Relaxed structures from a DFT study of these cases:
- W on Ga's site with added H near the interface of amorphous SiO2 on amorphous InGaZnO4 (model 2)
- W on Ga's site near the interface of amorphous SiO2 on amorphous InGaZnO4 (model 2)

They can include metastable forms and reference structures, such as a clean host or a free molecule. Learned potentials proposed many of the starting structures, and made any amorphous part.

A periodic cell (Ga20In20O150Si35Zn20), relaxed in r2SCAN:
245
Lattice="11 0 0 0 11 0 0 0 26.7144" pbc="T T T"
Zn 9.25 0.985 0.23
In 10.857 9.013 0.18
O 6.175 1.087 0.331
O 7.129 3.527 0.485
Zn 4.991 10.644 0.463
Zn 10.473 3.511 0.603
O 6.78 6.685 0.627
O 6.379 9.219 0.847
O 9.286 10.256 0.802
Zn 2.926 7.957 1.298
Zn 0.511 6.275 1.363
O 10.022 7.524 1.432
O 9.312 2.309 1.619
O 4.062 6.454 1.636
Ga 1.99 10.979 1.583
Zn 2.227 2.856 1.743
O 0.843 4.344 1.767
O 8.923 5.107 1.848
O 1.35 9.296 1.816
O 3.784 0.215 1.912
In 7.886 9.762 2.24
In 5.874 6.67 2.536
O 1.187 1.359 2.601
In 7.813 3.457 2.649
Ga 9.07 6.728 2.788
O 1.612 6.93 2.876
O 3.445 3.491 2.995
Zn 10.188 1.362 3.103
O 7.613 7.833 3.246
In 3.087 5.5 3.267
O 6.609 4.982 3.508
Ga 4.502 10.43 3.464
O 6.594 2.102 3.607
O 3.564 8.862 3.598
O 8.916 10.974 3.588
In 0.076 4.41 3.726
Ga 1.638 8.676 3.677
O 6.343 10.301 3.703
Zn 4.759 2.525 4.046
O 9.725 3.017 4.216
O 10.142 6.186 4.157
O 4.619 6.439 4.402
O 0.963 10.205 4.511
O 3.896 0.729 4.64
Zn 1.896 0.888 4.562
Ga 7.305 0.774 4.673
O 1.683 4.912 5.02
Zn 6.962 8.597 5.134
Ga 5.894 5.161 5.245
Zn 9.838 10.458 5.292
Ga 3.788 7.808 5.457
O 1.913 7.921 5.464
O 4.573 3.799 5.603
O 8.735 1.173 5.818
O 5.136 9.027 5.919
In 0.245 6.58 5.953
O 10.396 8.504 5.969
O 1.998 2.125 6.054
Ga 2.774 3.815 6.124
O 6.761 6.732 6.084
O 6.226 1.01 6.304
O 7.234 4.174 6.259
O 8.107 9.634 6.261
In 9.183 3.106 6.4
Ga 1.017 9.482 6.626
In 4.466 10.966 6.581
O 0.071 0.121 6.766
O 9.726 5.213 6.795
O 4.06 6.727 6.994
Ga 7.969 5.79 7.167
O 2.748 9.889 7.244
Zn 6.279 2.771 7.277
Zn 7.884 0.327 7.486
Ga 0.855 1.576 7.477
Zn 5.697 7.683 7.488
Ga 9.267 8.798 7.568
O 10.787 3.026 7.777
O 1.212 6.365 7.849
O 2.73 4.186 7.923
O 8.037 2.215 8.205
Ga 3.024 6.068 8.326
O 8.561 7.247 8.258
O 0.09 8.981 8.303
Zn 0.144 4.775 8.457
O 4.475 0.583 8.607
Zn 3.35 2.59 8.908
O 5.38 3.112 8.933
O 7.223 5.278 8.883
O 8.38 9.97 8.887
O 5.46 8.719 9.007
O 1.752 1.398 9.072
In 3.562 9.671 9.175
Ga 0.647 7.644 9.427
O 4.253 5.808 9.748
O 2.565 7.702 9.678
Ga 5.731 4.695 9.823
Ga 8.742 5.951 9.83
O 10.627 6.129 9.848
Ga 8.675 2.51 9.889
O 10.036 1.278 10.149
Zn 9.799 10.349 10.183
In 5.374 1.368 10.362
In 7.006 8.904 10.365
Ga 0.733 1.872 10.539
O 9.104 4.172 10.573
O 3.751 2.589 10.857
O 0.059 8.909 10.869
O 1.057 3.654 10.952
O 7.348 1.954 11.12
O 8.103 7.098 11.139
O 3.326 10.457 11.052
Ga 3.761 7.021 11.173
O 5.951 10.587 11.325
O 6.064 4.737 11.637
Ga 2.757 3.807 11.711
O 8.549 9.712 11.702
Zn 10.563 4.654 11.84
O 5.428 7.824 11.818
In 1.538 9.953 11.93
O 0.928 0.983 12.145
O 3.078 5.583 12.215
In 9.712 8.036 12.393
O 2.842 8.166 12.428
Zn 7.077 3.361 12.549
In 7.475 0.299 12.606
O 10.833 6.319 12.713
In 6.822 6.361 12.735
In 4.437 9.633 12.724
Zn 1.469 7.032 13.262
O 2.668 3.358 13.495
O 6.226 1.939 13.56
O 8.087 4.685 13.609
O 0.405 8.916 13.612
O 10.379 3.442 13.654
O 8.993 0.632 13.902
In 0.969 2.081 13.897
O 8.239 7.501 13.893
O 2.504 10.442 13.902
O 5.717 10.529 14.118
In 3.531 5.073 14.248
O 5.346 6.22 14.365
Si 9.211 4.05 14.619
Si 1.236 9.838 14.682
Si 5.654 1.03 14.775
O 0.216 0.053 15.085
O 2.22 6.495 15.106
O 4.173 1.476 15.243
Si 9.571 10.921 15.194
Si 8.224 8.05 15.415
O 9.073 9.406 15.393
O 8.388 2.968 15.508
Si 5.38 7.198 15.688
O 4.106 8.195 15.655
O 1.665 2.434 15.759
O 9.882 4.998 15.783
O 6.65 8.154 15.797
O 1.586 8.959 15.987
O 6.617 1.126 16.087
Si 3.199 2.394 16.125
O 3.944 3.953 16.137
Si 2.612 7.724 16.109
Si 8.027 1.788 16.537
O 9.199 0.686 16.561
O 8.84 7.168 16.604
O 5.222 6.153 16.922
Si 9.426 5.77 17.132
Si 4.726 4.699 17.41
O 3.246 1.944 17.669
O 2.671 7.341 17.661
O 5.966 3.825 17.887
O 8.308 4.968 17.987
O 8.007 2.324 18.059
O 10.605 6.119 18.189
O 0.818 0.751 18.364
Si 7.441 3.736 18.559
O 3.689 4.824 18.62
Si 2.088 1.733 18.763
O 1.461 3.143 19.249
Si 2.656 7.844 19.192
O 9.909 9.751 19.235
O 3.062 9.396 19.363
Si 10.92 0.015 19.508
Si 10.927 6.504 19.733
O 1.204 7.485 19.777
O 2.945 1.014 19.948
Si 3.862 5.412 20.124
O 3.715 7.008 20.065
O 7.394 3.723 20.171
O 10.043 1.117 20.334
Si 2.612 10.518 20.449
O 0.207 5.105 20.532
O 9.782 7.403 20.469
O 1.019 10.414 20.549
Si 1.343 3.945 20.646
Si 9.382 8.969 20.6
O 5.327 5.176 20.667
O 2.739 4.684 21.02
O 7.794 9.036 20.96
Si 6.562 4.444 21.358
Si 9.513 0.582 21.776
O 1.11 2.805 21.773
O 9.916 9.965 21.833
O 7.894 0.55 21.883
O 3.22 10.301 21.907
O 7.463 5.581 22.038
O 5.748 9.97 22.185
Si 7.342 10.031 22.186
O 5.965 3.397 22.423
O 10.149 1.51 22.935
Si 4.458 10.637 22.861
O 4.71 1.206 23.066
Si 0.557 2.276 23.179
O 9.621 4.952 23.332
Si 8.283 5.885 23.387
O 8.888 7.391 23.405
Si 5.216 2.629 23.608
O 7.882 9.713 23.694
O 1.446 1.252 24.106
O 3.854 3.366 24.179
O 0.572 3.561 24.159
O 0.842 6.133 24.3
O 4.139 9.975 24.291
Si 10.771 4.922 24.439
Si 8.89 8.658 24.419
O 3.099 7.509 24.639
O 7.417 5.536 24.68
O 6.239 2.516 24.854
O 10.331 9.153 24.909
Si 4.094 8.656 25.208
Si 2.036 6.505 25.318
O 5.584 8.024 25.294
Si 1.156 1.401 25.701
Si 3.364 3.639 25.692
O 2.734 5.112 25.826
O 8.149 8.172 25.801
O 10.17 4.92 25.968
O 10.67 1.934 26.054
O 2.221 2.564 26.321
O 1.418 0.048 26.535
Si 6.037 2.572 26.478
Si 6.692 8.049 26.462
In 8.109 5.275 26.559
O 1.424 7.262 26.626
O 4.58 3.325 26.707
O 3.706 9.198 26.679
